Simulation summary

BaPdSbO6 (space group P312) by HSE06 => density of states within about 0.2 eV of the Fermi energy 0.485 states/eV per atom